[LAK on r2SCAN geometries] low-density a-InGaZnO4 (ρ = 5.53 g/cm³), O atom (neighbours Ga at 1.82 Å (which has 4 O), Zn at 1.94 Å (4 O), In at 2.07 Å (4 O); 3.28 Å from the defect) at an O vacancy (charge +1; the missing O was bonded to 2 In and 1 Ga; nearest metals Ga at 1.9 Å, In at 1.9 Å, In at 2.5 Å, Zn at 3.2 Å and In at 3.5 Å) (remark: not checked against measurements; a learned potential made the glass; this form is never the stable one in HSE06): ¹⁷O isotropic hyperfine coupling constant = -33.3 MHz, ¹⁷O hyperfine principal value (smallest in magnitude) = -24.2 MHz, principal value of A(¹⁷O) with the second-largest magnitude = -24.3 MHz, largest-magnitude principal value of the ¹⁷O hyperfine tensor = -51.4 MHz